DFT results

1. WTe$_2$ (tungsten telluride), Nb atom occupying a W lattice site in a sheet, x_Nb = 25%: r²SCAN+rVV10 density of electronic states g(E) within roughly 0.4 eV on either side of the Fermi level 0.256 states/eV per atom